Task: estimate the ωB97M-V/SMD//B3LYP-D4 result for the second transition state in the aqueous cleavage of the Si-C bond of Si(OH)F2-CH3 (a cluster model of a low-k organosilicate) by water (helped by NH3) (3 further explicit waters, etchant at 1 mol/L, associative path; at this point: Si-C breaks and H transfer).
Answer: Wiberg bond index of the Si–C bond to the leaving group 0.36, IAO-derived charge of the silicon center 1.95 e and q_IAO(leaving C) -0.83 e